Simulation summary

| crystal | space group | system | theory | remark | result |
|---|---|---|---|---|---|
| cubic NbMoCo4 | F-43m | - | PBE | doubtful: it includes the strain energy of another functional's geometry | formation energy -0.03 eV per atom |
| rhombohedral Au4Al | R-3m | (10-11) surface, 10.3 Å film | PBEsol | - | surface energy 1.02 J/m² |
| KF | Fm-3m | (001) surface, 10.8 Å film | HSE06@PBE | - | electron affinity 0.68 eV |
| trigonal NbWS3Se | P3m1 | Br dopant on a S site (site 2 of 3), 1 in 12 | PBE+D3(BJ) | - | substitution energy 0.74 eV |